First-principles data

HSE06 gives orthorhombic TaRh (space group No. 65) a calculated E_gap of 0.00 eV. When TaRh (phase not stated) is measured, the band gap is 0 eV (a metal, no gap).
HSE06 gives Cs2TiClBr5 (space group I4mm) (remark: doubtful) an orientationally averaged effective hole mass (harmonic average) of 1.440 m_e.
SevenNet-l3i5 (machine-learned potential) predicts that orthorhombic RuRh4Ni (space group No. 38) has a B0 of 238 GPa.
r2SCAN predicts that monoclinic Ga6InN2As5 (space group No. 8) has a crystal density of 5.661 g cm⁻³, a mean nearest-neighbor separation of 2.258 Å, a unit cell dimension a of 12.54 Å, a unit-cell parameter b of 3.836 Å, a cell length c of 11.45 Å and a ∠(a, c) of the conventional cell of 94.71 degrees.
r2SCAN gives trigonal Ga2B2As3Sb (space group No. 156) ((10-10) biaxial strain, ε = -2%) a calculated E_gap of 0.00 eV.
PBEsol predicts that orthorhombic RuPt (space group No. 51) has an atomic volume of 14.2 Å³/atom.
PBEsol gives ScAuV2O7 (space group C2) (remark: doubtful) an orientationally averaged effective hole mass (harmonic average) of 1.931 m_e.
MS2 predicts that Sr2HfH8 (space group C2/m) (remark: doubtful: it includes the strain energy of another functional's geometry) has a formation energy per atom of -0.30 eV per atom.